Simulation summary

monoclinic TaPtSe4 (P2/m); optB88-vdW; density of states within about 0.2 eV of the Fermi level 0.558 states/eV per atom
monoclinic H4SnN2F2 (C2/m), under +1.5% shear between [001] and [010]; rev-vdW-DF2; mean electron mass 0.41 m_e
rhombohedral Cu2NiTi3S8 (R-3m), +1.6% biaxial strain in (0001), no Poisson relaxation; CHGNet 0.3.0 (machine-learned potential); energy relative to the unstrained cell 4.098 meV/atom; mean in-plane stress, positive in tension 2.333 GPa
BaPbSn2O6 (P4/mmm); HSE06; calculated band gap 2.9 eV
tetragonal AuBiO2 (P4mm); PBE; volume 17 Å³/atom
Ge3Si (P-4m2); PBEsol; calculated band gap 0.2 eV
rhombohedral MoSTe (R3m); GW (G0W0@PBE); calculated band gap 0.7 eV
6H-ZnSe (P63mc), -1.5% uniaxial strain along [1-100]; PBEsol; mean electron mass 0.10 m_e; vs experiment: unstrained ZnSe (cubic, F-43m): electron mass = 0.16 m_e
TaWS2Se2 (P3m1), -1.6% biaxial strain in the (0001) plane; vdW-DF-cx; density of states within about 0.2 eV of the Fermi level 0.435 states/eV per atom
monoclinic Ge2BiSb3Te8 (Pm), under +6.75% shear between [100] and [010]; r2SCAN; calculated band gap 0.0 eV
trigonal SrGaGeH (P3m1); PBEsol; volume 19 Å³/atom
Cu; TPSS; bulk modulus 161 GPa; vs experiment: bulk modulus = 138 GPa (293 K, 99.9% purity)
rhombohedral HgPSe2 (R-3m), at p = 0.5 GPa; PW91; density of states within about 0.2 eV of the Fermi level 0.494 states/eV per atom; mean Fermi velocity 6.766 10⁵ m/s
tetragonal CaSrTi2O6 (P4/mmm), lattice parameters set to CaSrZr2O6 values; PBE; calculated smallest direct gap 1.729 eV
wurtzite BP (P63mc); r2SCAN; energy of formation -0.5 eV/atom; vs experiment: BP (cubic, F-43m): formation enthalpy = -115.5 kJ/mol, or -0.5985 eV/atom (298 K)
Al2AsSb (Cm), +0.8% biaxial strain in the (100) plane; PBEsol; longest distance from Sb to its first shell of neighbours 2.682 Å; strain normal to the (100) plane -0.435 %
Co3TeO6 (R3); LDA+U (remark: not the ground state); net moment 0.9 μB/atom
cubic CsPbBr3 (Pm-3m), +1% uniaxial strain along [110]; HSE06@PBE; calculated smallest direct gap 1.968 eV
monoclinic HfZrSi2 (P21/c); PBE (remark: doubtful: it includes the strain energy of another functional's geometry); energy of formation -0.9 eV/atom
beta-HfNBr (R-3m); PBE+D3(BJ); mean electron mass 0.96 m_e
monoclinic PtPd3Ge4 (Pm), (001) plane strained biaxially by -1%; PBEsol; lattice constant a 5.662 Å; lattice constant b 3.584 Å; lattice constant c 6.233 Å; density 10.57 g/cm³; mean distance to the nearest neighbour 2.477 Å; shortest distance from Pt to its first shell of neighbours 2.477 Å
cubic YZr3 (Pm-3m); revPBE (remark: doubtful); density of states at the Fermi level 1.818 states/eV per atom
In4NPAs2 (P1); PBE; energy relative to the Pm order with 62% unlike pairs 5.441 meV/atom
ZrSSe (P-6m2); optB88-vdW; volume 24 Å³/atom
monoclinic In10GaPb (C2); PBEsol (remark: doubtful: it includes the strain energy of another functional's geometry); energy of formation 0.0 eV/atom
Au; LDA; bulk modulus 198 GPa; vs experiment: bulk modulus = 180 GPa (fcc)
AlB2-type HoB2, (0001) plane strained biaxially by -2%; PBE; mean Fermi velocity 2.542 10⁵ m/s; largest spin moment on one atom 3.767 μB; energy relative to the unstrained cell 11.18 meV/atom; mean in-plane stress, positive in tension -7.602 GPa
monoclinic Mn3Pb2O9 (Cc); PBE+U; lattice constant a 7.728 Å; lattice constant b 16.51 Å; lattice constant c 7.121 Å; β of the conventional cell 122.1 °
trigonal Sn7Si5 (P3m1), under uniaxial strain of -2.4% in the [11-20] direction; PBEsol; mean transverse strain 0.694 %
tetragonal BaTi2HfO6 (I-42m); SevenNet-0 (machine-learned potential); lowest optical phonon at the zone centre (negative if imaginary) -202.1 cm⁻¹
SiP, sheet, -1% biaxial strain in its plane; LAK; ionization energy 6.1 eV
hexagonal CdHf5 (P-62m); rSCAN; density of states within about 0.2 eV of the Fermi level 0.681 states/eV per atom